| Crystal | Symmetry | Functional | Real permittivity ε′ at 633 nm | Optical dielectric constant (imaginary part, 633 nm) |
|---|---|---|---|---|
| La1 Pt5 Si2 | Immm, orthorhombic | r²SCAN | 0.24 | 20 |
| Co1 Cu1 Hf4 | P4/mmm, tetragonal | r²SCAN | 2.8 | 22 |
| Mg5Zr | P4/mmm | r²SCAN | -28 | 30 |
| ScZr2Al | P4/mmm | r²SCAN | -7.8 | 24 |
| La8Ir3Te4S | R-3m | r²SCAN+rVV10 | 11 | 4.1 |
| Pt3 Sr2 | Immm, orthorhombic | r²SCAN | -0.87 | 10 |
| BaSrPd2Ga2 | P-3m1 | r²SCAN | -9.6 | 8.2 |
| Ag1 Al1 Au1 Mn1 | F-43m, cubic | r²SCAN | -7.2 | 6.8 |
| Rh5 Sc1 Ti4 | P4/mmm, tetragonal | r²SCAN | 2.4 | 15 |
| Ag1 Ca2 Ge1 Si2 | Fmmm, orthorhombic | r²SCAN | 16 | 12 |
| Ir6 Ti1 Zr5 | C2/m, monoclinic | r²SCAN | 9.5 | 23 |
| Cu3 Mg5 | P4/mmm, tetragonal | r²SCAN | -26 | 19 |
| Co1 Ir2 | Immm, orthorhombic | r²SCAN | -11 | 41 |
| Li1 O8 | R-3m, rhombohedral | r²SCAN | 1.9 | 0.02 |
| Th6PdSb2 | P-62m | r²SCAN+rVV10 | -14 | 23 |
| Fe1 Mo2 Ta3 | P4/mmm, tetragonal | r²SCAN | 1.7 | 23 |
| Ag1 Au3 Ca2 Zn4 | P-4m2, tetragonal | r²SCAN | -17 | 10 |
| Nb9 Ta1 | P4/mmm, tetragonal | r²SCAN | -1.8 | 16 |
| Hf3 Ru4 Sb1 | R-3m, rhombohedral | r²SCAN | 14 | 27 |
| Hf1 Nb8 | C2/m, monoclinic | r²SCAN | -4.8 | 15 |
| Mo5 Nb2 W5 | C2/m, monoclinic | r²SCAN | -1.1 | 27 |
| Co3 Pt1 | Cmmm, orthorhombic | r²SCAN | -8.1 | 23 |
| Hf1 La2 Pt4 Si3 | P-4m2, tetragonal | r²SCAN | 2.8 | 15 |
| Ag1 Ba1 In2 | R3m, rhombohedral | r²SCAN | -3.2 | 12 |